First-principles data

A Zn atom (in C2H5Zn; bonded to C, and to 3 Ir of the surface) of reacted ZnEt2 (split into C2H5Zn (on Ir) and C2H5 (on Ir)) on Ir(111)-(2×2) with 0.25 ML of O in fcc sites (surface coverage 0.98 nm⁻²) was studied in r2SCAN+rVV10 (remark: other products may be lower), where its bond distance R(Zn–C) equals 1.94 Å, its distance from Zn to the nearest surface Ir atom equals 2.58 Å, its longest Zn–Ir bond length to the surface equals 2.67 Å and its vertical distance above the highest heavy atom of the adsorbate-free surface equals 0.9 Å.